Computed values

monoclinic HfO2 in P21/c, vacancy-Sn pair (V(O)–Sn(Hf)), on the O site with 3 Hf neighbours at a mean 2.08 Å, net spin 0 μB at charge +2 and 1 μB at charge +1, in a metastable form at charge +1
functional: hybrid DFT (HSE06)
remark: one charge is never the lowest (negative U); such energies were too low in their lab check
photon energy of vertical emission on electron capture at charge +2, if radiative: 0.79 eV
vertical absorption energy for exciting an electron from the defect at charge +1 to the conduction band: 3.92 eV